DFT results

DFT (r2SCAN) predicts that the (110) face of CuAlGe (F-43m, No. 216) (10.1 Å thick layer) has an average nearest-neighbor distance of 2.464 Å, a film thickness measured between the outermost atomic centers of 8.343 Å and a minimum nearest-neighbour distance of 2.409 Å.